Simulation summary

At the transition-state theory on rev-vdW-DF2//r2SCAN+rVV10 level, the reaction AsH3(g) + H* → AsH2* + H2(g) (exchange with a surface group; the two bonds swap partners) at a surface Ge atom on hydrogen-terminated Ge(001)-2×1 surface (2.56 nm² supercell) (remark: not checked against measurements) shows a base-10 logarithm of the per-site rate (s⁻¹, per free site) of barrier crossing from the gas at 1 Torr and 300 °C of -9.7, a base-10 logarithm of the per-site rate (s⁻¹, per free site) of barrier crossing from the gas at 1 Torr and 400 °C of -7.7, a base-10 logarithm of the per-site rate (s⁻¹, per free site) of barrier crossing from the gas at 1 Torr and 500 °C of -6.3 and a lg(k/s⁻¹), adsorbed state → TS, at 300 °C of -1.3. At the transition-state theory on ωB97M-V//r2SCAN+rVV10 level, the reaction AsH3(g) → AsH2* + H* (dissociative adsorption; AsH2 goes to the Ga atom and H to the As atom) at two bonded surface atoms (bare Ga and bare As) on clean GaAs(110) surface under −1.5% in-plane strain (1.31 nm² supercell) (remark: r2SCAN+rVV10 missed its lab check on barriers) shows a base-10 logarithm of the per-site rate (s⁻¹, per free site) of barrier crossing from the gas at 1 Torr and 400 °C of -3.7, a base-10 logarithm of the per-site rate (s⁻¹, per free site) of barrier crossing from the gas at 1 Torr and 550 °C of -2.4, a base-10 logarithm of the per-site rate (s⁻¹, per free site) of barrier crossing from the gas at 1 Torr and 700 °C of -1.6, a lg(k/s⁻¹), adsorbed state → TS, at 400 °C of 2.1, a lg(k/s⁻¹), adsorbed state → TS, at 550 °C of 4.1 and a lg(k/s⁻¹), adsorbed state → TS, at 700 °C of 5.4. According to transition-state theory on r2SCAN+rVV10, the etch step (*Ge)2(*SiH)Ge• + CH2F2(g) → (*Ge)2(*SiH)GeF + CH2F(g) (the dangling bond taking F from CH2F2) on H-terminated Si₀.₅Ge₀.₅(100)-(2×1) with one H per dimer atom (cell area 1.22 nm²) (remark: this method missed its lab check on barriers; one random arrangement of the alloy; semilocal DFT tends to lower or remove radicals' barriers) has a log10 reaction rate (s⁻¹ per free site, from gas, 1 Torr, 25 °C) of -13.5, a log10 reaction rate (s⁻¹ per free site, from gas, 1 Torr, 250 °C) of -6.3, a log10 reaction rate (s⁻¹ per free site, from gas, 1 Torr, 600 °C) of -2.1, a log₁₀[k(25 °C)/s⁻¹] for reaction from the adsorbed complex of -6.5 and a log₁₀[k(250 °C)/s⁻¹] for reaction from the adsorbed complex of 1.9. At the transition-state theory on RPBE//r2SCAN+rVV10 level, the etch step CF3I(g) → CF3 (on 1 O) + I (on 2 Hf), with the surface's O-Hf and Hf-O formed, and O-Hf and Hf-O parted (CF3I breaking its C-I bond) on m-HfO₂(001), clean surface (1.06 nm² supercell) (remark: not checked against measurements; the surface is metastable, as it has a lower form) shows a log10 of the rate per empty site in s⁻¹ for gas-phase reactant at 1 Torr crossing the barrier at 25 °C of -35.0, a log10 of the rate per empty site in s⁻¹ for gas-phase reactant at 1 Torr crossing the barrier at 250 °C of -19.6 and a log10 of the rate per empty site in s⁻¹ for gas-phase reactant at 1 Torr crossing the barrier at 600 °C of -11.2.